formula, symmetry, case, method, remark, result
cubic gallium monophosphide, -, Ta interstitial defect, hybrid DFT (HSE06), a lower state may be missing; this method missed its lab check on levels, "zero-phonon energy for electron capture at a centre of charge +2 1.25 eV; relaxation energy for electron capture in charge state +2 0.18 eV; ⟨ħω⟩ (e⁻ capture, initial q = +2) 29 meV; lower bound on the HR factor for electron capture at charge +2 6.1; classical NMP barrier (e⁻ capture, initial charge state +2) 1.65 eV; emission peak energy for radiative electron capture in charge state +2 1.07 eV"
β-trisilicon tetranitride, "P63/m, no. 176", Zn interstitial defect, DD-RSH-CAM, a lower state may be missing; this method missed its lab check on levels, "zero-phonon energy for electron capture at a centre of charge +2 3.59 eV; relaxation energy for electron capture in charge state +2 1.11 eV; ⟨ħω⟩ (e⁻ capture, initial q = +2) 71 meV; lower bound on the HR factor for electron capture at charge +2 15.7; classical NMP barrier (e⁻ capture, initial charge state +2) 1.39 eV; emission peak energy for radiative electron capture in charge state +2 2.48 eV"
C, Fd-3m, Pd on C's site, DD-RSH-CAM, -, "zero-phonon energy for electron capture at a centre of charge +1 3.08 eV; relaxation energy for electron capture in charge state +1 0.29 eV; ⟨ħω⟩ (e⁻ capture, initial q = +1) 86 meV; lower bound on the HR factor for electron capture at charge +1 3.4; classical NMP barrier (e⁻ capture, initial charge state +1) 6.63 eV; emission peak energy for radiative electron capture in charge state +1 2.79 eV"
2H-tungsten(IV) sulfide, -, Sn dopant on a W site, hybrid DFT (HSE06), -, ZPL for capture of a valence-band hole (initial charge state -2) 1.07 eV; relaxation energy for hole capture in charge state -2 0.05 eV; luminescence band maximum for radiative capture of a hole by the defect with charge -2 1.02 eV; PL band width W(300 K) for hole capture by the -2 state 0.12 eV
tetragonal PbTiO3, P4mm, interstitial Ta, DD-RSH-CAM, a lower state may be missing; a less sure level; an unsure finite-size correction; the guest may have taken a host atom's site; this method missed its lab check on levels, "ZPL for capture of a valence-band hole (initial charge state +4) 2.01 eV; relaxation energy for hole capture in charge state +4 1.04 eV; mean phonon energy ħω for hole capture at q = +4 68 meV; lower bound on the HR factor for hole capture at charge +4 15.2; ΔEb (classical, nonradiative hole capture, q = +4) 0.23 eV; luminescence band maximum for radiative capture of a hole by the defect with charge +4 0.97 eV"
InAl7N8, "Cm, no. 8", "Ta interstitial defect, alloy with ordered site occupancies", DD-RSH-CAM, a lower state may be missing; this method missed its lab check on levels, "zero-phonon energy for electron capture at a centre of charge +4 3.03 eV; relaxation energy for electron capture in charge state +4 0.84 eV; ⟨ħω⟩ (e⁻ capture, initial q = +4) 83 meV; lower bound on the HR factor for electron capture at charge +4 10.2; classical NMP barrier (e⁻ capture, initial charge state +4) 1.41 eV; emission peak energy for radiative electron capture in charge state +4 2.19 eV"
B-ditantalum pentoxide, -, Cr interstitial defect, DD-RSH-CAM, a lower state may be missing; a charge may not be stable; this method missed its lab check on levels, "zero-phonon energy for electron capture at a centre of charge +4 4.53 eV; relaxation energy for electron capture in charge state +4 1.38 eV; ⟨ħω⟩ (e⁻ capture, initial q = +4) 83 meV; lower bound on the HR factor for electron capture at charge +4 16.6; classical NMP barrier (e⁻ capture, initial charge state +4) 1.79 eV; emission peak energy for radiative electron capture in charge state +4 3.15 eV"
GaAl7N8, "Cm, no. 8", "La dopant on an Al site, ordered compound, not a random alloy, Wyckoff site 2a, 4 × N at d_avg = 1.90 Å", r2SCAN with HSE06 band edges + a polaron self-interaction correction, -, "zero-phonon energy for electron capture at a centre of charge +1 4.33 eV; relaxation energy for electron capture in charge state +1 0.66 eV; ⟨ħω⟩ (e⁻ capture, initial q = +1) 68 meV; lower bound on the HR factor for electron capture at charge +1 9.8; classical NMP barrier (e⁻ capture, initial charge state +1) 5.06 eV; photoluminescence linewidth at 300 K for recombination of a conduction-band electron with the defect in charge state +1 0.54 eV"
zinc-blende aluminium arsenide, -, P dopant on an Al site, r2SCAN with HSE06 band edges, -, "ZPL for capture of a valence-band hole (initial charge state 0) 1.23 eV; relaxation energy for hole capture in charge state 0 0.20 eV; mean phonon energy ħω for hole capture at q = 0 35 meV; lower bound on the HR factor for hole capture at charge 0 5.7; ΔEb (classical, nonradiative hole capture, q = 0) 1.28 eV; PL band width W(300 K) for hole capture by the 0 state 0.26 eV"
cristobalite-like GeSe2, I-42d, Sb on Ge's site, r2SCAN+rVV10 with HSE06 band edges, a charge may not be stable; this method missed its lab check on levels, "zero-phonon energy for electron capture at a centre of charge 0 1.25 eV; relaxation energy for electron capture in charge state 0 0.40 eV; ⟨ħω⟩ (e⁻ capture, initial q = 0) 21 meV; lower bound on the HR factor for electron capture at charge 0 19.6; classical NMP barrier (e⁻ capture, initial charge state 0) 0.44 eV; photoluminescence linewidth at 300 K for recombination of a conduction-band electron with the defect in charge state 0 0.35 eV"
wurtzite BeO, P63mc, interstitial Co, DD-RSH-CAM, a lower state may be missing; the guest may have taken a host atom's site; this method missed its lab check on levels, ZPL for capture of a valence-band hole (initial charge state +1) 5.88 eV; relaxation energy for hole capture in charge state +1 1.64 eV; luminescence band maximum for radiative capture of a hole by the defect with charge +1 4.24 eV; PL band width W(300 K) for hole capture by the +1 state 1.02 eV
molybdenite (moly disulfide), "P63/mmc, no. 194", Gd dopant on a Mo site, r2SCAN+rVV10 with HSE06 band edges, not converged with the cell's size; the carriers may be the host's own; this method missed its lab check on levels, zero-phonon energy for electron capture at a centre of charge 0 1.31 eV; relaxation energy for electron capture in charge state 0 0.04 eV; photoluminescence linewidth at 300 K for recombination of a conduction-band electron with the defect in charge state 0 0.10 eV